Mg3Mn2Ga7 (C2/c) by r²SCAN → largest on-site spin moment (sphere-integrated) 2.92 μB, energy of the lowest competing magnetic order relative to the lowest altermagnetic order -3.3 meV per magnetic atom
NbFeCoAl (F-43m) by r²SCAN → largest on-site spin moment (sphere-integrated) 1.55 μB
FeRu2Ir6 (C2/m) by r²SCAN → largest on-site spin moment (sphere-integrated) 3.08 μB
hexagonal CeNiIn (P-62m, hexagonal) by r²SCAN → largest on-site spin moment (sphere-integrated) 0.83 μB
rhombohedral Y2CrFe (R3m, rhombohedral) by r²SCAN → largest on-site spin moment (sphere-integrated) 2.60 μB
hexagonal ScZr3Ti2 (P-62m, hexagonal) by r²SCAN → largest on-site spin moment (sphere-integrated) 1.00 μB, average spin splitting in the highest 1 eV of occupied states 0.010 eV, average spin splitting in the lowest 1 eV of unoccupied states 0.010 eV, maximum current spin polarization 0.0 %, energy of the lowest competing magnetic order relative to the lowest altermagnetic order 25 meV per magnetic atom
Sc3MnIr4 (P4/mmm) by r²SCAN → largest on-site spin moment (sphere-integrated) 3.98 μB
hexagonal CeFeGeH2 (P63/mmc, hexagonal) by r²SCAN → largest on-site spin moment (sphere-integrated) 1.83 μB, energy of the lowest competing magnetic order relative to the lowest altermagnetic order -90 meV per magnetic atom
monoclinic GdBiO4 (P21/c, monoclinic) by r²SCAN → largest on-site spin moment (sphere-integrated) 6.85 μB, energy of the lowest competing magnetic order relative to the lowest altermagnetic order -0.1 meV per magnetic atom
orthorhombic FeGe2O4 (Imma, orthorhombic) by r2SCAN+U → largest on-site spin moment (sphere-integrated) 3.36 μB
Y7Zn (P4/mmm) by r²SCAN → largest on-site spin moment (sphere-integrated) 0.29 μB
rhombohedral KRuF6 (R-3m, rhombohedral) by r²SCAN → largest on-site spin moment (sphere-integrated) 1.62 μB